{"compound": "4H-SiC(0001) slab whose top-layer Si atoms are each capped with a single H", "system": "etch step (*C)2Si(OH)2 + H2O(g) → (*C)Si(OH)3 + *CH (H2O breaking the Si-C back bond; once the site has reacted with 1 H2O), 0.98 nm² cell", "method": "rev-vdW-DF2//r2SCAN+rVV10", "remark": "not checked against measurements; on the hexagonally stacked one of this polytype's two terraces", "adsorption energy before reaction (negative if bound) [eV]": -0.40, "reaction energy (from the separated reactants to the product) [eV]": -0.41}
{"compound": "beta-Si3N4", "space_group": "P63/m", "system": "Mg on Si's site next to Si on N's site, charge -2, spin 1/2, on the N site with 3 Si at a mean 1.74 Å, about Cs symmetry, nucleus: Si with 4 N at 1.75 to 1.76 Å, 2.83 Å from the atom with the most spin", "method": "DD-PBE0 on HSE06 geometries", "net spin on the atom (in its Voronoi cell) [electrons]": 0.029}
{"compound": "cubic Sc2O3", "space_group": "Ia-3", "system": "Zr on Sc's site next to a vacancy of Sc, in its lowest form at each charge", "method": "r2SCAN meta-GGA", "remark": "not checked against measurements", "relaxation volume (charge -2, Fermi level at the valence band top) [Å³]": 8.8, "relaxation volume (charge -2, Fermi level at the conduction band bottom) [Å³]": 6.2, "slope of the formation energy with tensile biaxial strain in the (001) plane (charge -2, Fermi level at the valence band top, minimum over orientations) [meV/%]": -116, "slope of the formation energy with tensile biaxial strain in the (001) plane (charge -2, Fermi level at the valence band top, maximum over orientations) [meV/%]": -107, "slope of the formation energy with tensile strain under uniaxial stress along [110] (charge -2, Fermi level at the valence band top, minimum over orientations) [meV/%]": -79, "slope of the formation energy with tensile strain under uniaxial stress along [110] (charge -2, Fermi level at the valence band top, maximum over orientations) [meV/%]": -2}
{"compound": "Si–O bond cleavage by aqueous F⁻ in the low-k organosilicate cluster model Si(CH3)(OH)2-OSiH3", "system": "4 further explicit waters, etchant at 1 mol/L, associative path", "method": "ωB97M-V/C-PCM//B3LYP-D4", "remark": "this method missed its lab check; the change with temperature is unreliable", "log10 of the Eyring rate per bond in s⁻¹ (80 °C, 1 mol/L of etchant)": 2.6}
{"compound": "amorphous InZnO_x (In/Zn = 1/3)", "system": "O atom (bonded to 1 In and 3 Zn; 3.30 Å from the defect) at an O vacancy (charge +2; the missing O was bonded to 1 In and 3 Zn; nearest metals Zn at 2.4 Å, In at 2.4 Å, Zn at 2.5 Å, Zn at 2.7 Å and Zn at 2.9 Å)", "method": "LAK on r2SCAN geometries", "remark": "such values missed their lab check; a learned potential made the glass", "quadrupole coupling C_Q of ¹⁷O [MHz]": -0.70}
{"compound": "amorphous In-Zn oxide (In:Zn = 2:1)", "system": "O atom (bonded to 3 In and 1 Zn; 2.71 Å from the defect) at an O vacancy (charge +2; the missing O was bonded to 2 In and 2 Zn; nearest metals Zn at 2.1 Å, In at 2.4 Å, Zn at 2.5 Å, In at 2.7 Å and In at 3.2 Å)", "method": "HSE06 on r2SCAN geometries", "remark": "such values missed their lab check; a learned potential made the glass; the sign means little, as η is near 1", "quadrupole coupling C_Q of ¹⁷O [MHz]": 2.83}
{"compound": "amorphous In-Ga-Zn oxide (In:Ga:Zn = 4:2:3)", "system": "O atom (bonded to 1 In, 1 Ga and 2 Zn; 3.21 Å from the defect) at an O vacancy with one H 2.2 Å away (charge -1; as H on metal; the missing O was bonded to 2 In and 2 Ga; the metals nearest to the vacant site are In at 1.5 Å, Zn at 1.7 Å, In at 2.3 Å, Ga at 2.8 Å and Ga at 3.7 Å)", "method": "HSE06 on r2SCAN geometries", "remark": "such values missed their lab check; a learned potential made the glass; metals trap two of the electrons, and in HSE06 such forms are almost never as stable as charge +1", "quadrupole coupling C_Q of ¹⁷O [MHz]": 3.55}
{"compound": "amorphous InZnO_x (In/Zn = 1/1)", "system": "Zn atom (bonded to 4 O; to 5 O without the defect; 3.10 Å from the defect) at interstitial H (charge -1; as a hydroxyl; nearest metals Zn at 2.3 Å, In at 2.5 Å, Zn at 2.5 Å, Zn at 2.7 Å and In at 3.0 Å)", "method": "r2SCAN meta-GGA", "remark": "not checked against measurements; a learned potential made the glass; it may ionize in a larger cell; metals trap two of the electrons, and in HSE06 such forms are almost never as stable as charge +1; includes a lasting rearrangement of the glass; without the cell's charged background, about 0.2 eV higher per unit of positive charge; with the core hole its sign may differ", "initial-state Zn 1s binding-energy shift (relative to its element's mean in the defect-free film) [eV]": 0.50, "initial-state Zn 1s binding-energy shift (relative to the same atom without the defect) [eV]": 0.86}